First-principles data

NiMo2O7 (P21) by r2SCAN meta-GGA → computed band gap 1.1 eV